DFT-LDA run on VMnAs (space group P6̄2m, No. 189) finished: density = 8.13 g/cm³, states at Fermi level = 0.92 per eV per atom
r2SCAN meta-GGA run on ScIn₂Sn (space group P4/mmm, No. 123), ISPIN = 1 finished: density = 7.02 g/cm³, cohesive energy = 3.37 eV/atom, states at Fermi level = 0.45 per eV per atom